Computed values

Ta3Nb2 (C2/m) by DFT (LDA) -> lattice constant a 10.25 Å, lattice constant b 3.255 Å, lattice constant c 7.249 Å
PdPtTe₂ (Pmmm) by DFT-PBEsol -> lattice constant a 3.954 Å, lattice constant b 3.966 Å, lattice constant c 6.713 Å
h-ZrRuP, substitutional arsenic on the phosphorus site (next to 3 Ru and 6 Zr), x_As = 11.1% by DFT (r2SCAN) -> lattice constant a 6.472 Å, lattice constant c 3.811 Å, mean distance from the doped site to its 9 nearest neighbours 2.697 Å, change in volume per atom 0.897 %
ordered Hf₀.₅Zr₀.₅ (P6̄m2), substitutional tantalum on the hafnium site, x_Ta = 5.56% by DFT-PBE -> lattice constant a 3.209 Å, lattice constant c 5.111 Å, mean distance from the doped site to its 12 nearest neighbours 3.152 Å, change in volume per atom -0.516 %
Sn₃CuO₄ (P4mm), substitutional gallium on the copper site, 1-in-4 replacement by rVV10 -> lattice constant a 3.894 Å, lattice constant c 9.364 Å, mean distance from the doped site to its 4 nearest neighbours 1.953 Å, change in volume per atom 3.069 %
TaWMo (I4mm) by DFT (r2SCAN) -> lattice constant a 3.195 Å, lattice constant c 9.668 Å
Ni₆CuAl (P4/mmm), substitutional zinc on the copper site, 1-in-4 replacement by DFT-PBEsol -> lattice constant a 3.506 Å, lattice constant c 7.027 Å, mean distance from the doped site to its 12 nearest neighbours 2.487 Å, change in volume per atom 0.412 %
ordered In₀.₅Ga₀.₅As₀.₅Sb₀.₅ (R3m) by DFT-PBE -> lattice constant a 4.383 Å, lattice constant c 21.67 Å
rutile GeO₂, substitutional nitrogen on the oxygen site, 1-in-16 replacement by DFT-PBEsol -> lattice constant a 4.439 Å, lattice constant c 2.896 Å, mean distance from the doped site to its 3 nearest neighbours 1.916 Å, change in volume per atom 0.929 %
6H-GeC (P63mc) by DFT-PBE -> lattice constant a 3.262 Å, lattice constant c 16.00 Å
LiRuZn2 (Fm-3m) by DFT (r2SCAN) -> lattice constant a 5.953 Å
YNbSe₄ (P2/m) by PBE+D3(BJ) -> lattice constant a 5.886 Å, lattice constant b 3.697 Å, lattice constant c 6.674 Å, density 5.691 g/cm³, mean distance to the nearest neighbour 2.627 Å, β of the conventional cell 91.03 °
ordered In₀.₅Ga₀.₅P₀.₅As₀.₅ (Pm) by DFT-PBEsol -> lattice constant a 5.750 Å, lattice constant b 4.068 Å, lattice constant c 8.175 Å, density 5.044 g/cm³, mean distance to the nearest neighbour 2.426 Å, β of the conventional cell 90.15 °
Cu₂FeSnS₄ (Fmm2) by DFT-PBE -> lattice constant a 7.734 Å, lattice constant b 7.736 Å, lattice constant c 10.73 Å
TiTaAl6 (Cmmm) by DFT-PBEsol -> lattice constant a 5.402 Å, lattice constant b 8.550 Å, lattice constant c 5.402 Å
Pb3SnO4 (Pm) by PBE+D3(BJ) -> lattice constant a 5.574 Å, lattice constant b 4.675 Å, lattice constant c 5.829 Å, density 8.836 g/cm³, mean distance to the nearest neighbour 2.220 Å, β of the conventional cell 95.72 °
HfC (I4/mmm), substitutional phosphorus on the carbon site, 1-in-16 doping, with -0.8% equibiaxial strain parallel to (001) by DFT-PBE -> lattice constant a 3.260 Å, lattice constant c 4.722 Å, mean distance from the doped site to its 6 nearest neighbours 2.439 Å, change in volume per atom 1.274 %
InGaAlP₃ (P3m1) by DFT-PBEsol -> lattice constant a 3.956 Å, lattice constant c 9.703 Å
TaSnSe2S2, sheet by DFT-PBEsol -> lattice constant a 3.534 Å, lattice constant b 6.610 Å, mean distance to the nearest neighbour 2.541 Å, height between the outermost atoms 3.203 Å, mean distance from S to its 3 nearest neighbours 2.535 Å, mean distance from Se to its 3 nearest neighbours 2.665 Å
ordered Ge₀.₇₅Sn₀.₂₅ (P4̄m2) by DFT-PBE -> lattice constant a 4.231 Å, lattice constant c 6.008 Å
Pt8Ge3Si5 (Cm), As substituting for Si (next to 6 Pt and 2 Si), 6.67% As by DFT (r2SCAN) -> lattice constant a 11.40 Å, lattice constant b 7.318 Å, lattice constant c 8.297 Å, mean distance from the doped site to its 8 nearest neighbours 2.696 Å, change in volume per atom 0.761 %
ordered Sn₀.₂₅Si₀.₇₅O₂ (Immm), substitutional germanium on the silicon site (6-fold site), 1-in-12 replacement by DFT-PBE -> lattice constant a 5.713 Å, lattice constant b 6.145 Å, lattice constant c 6.347 Å, mean distance from the doped site to its 6 nearest neighbours 1.914 Å, change in volume per atom 1.185 %
FeNi2 (I4/mmm), Pt substituting for Fe, 1 in 9 by DFT-PBE -> lattice constant a 2.532 Å, lattice constant c 10.65 Å, mean distance from the doped site to its 12 nearest neighbours 2.560 Å, change in volume per atom 1.688 %
CoNiB₂ (Amm2), substitutional gold on the cobalt site, x_Au = 25% by DFT-PBEsol -> lattice constant a 3.001 Å, lattice constant b 2.995 Å, lattice constant c 7.367 Å, mean distance from the doped site to its 7 nearest neighbours 2.328 Å, change in volume per atom 6.968 %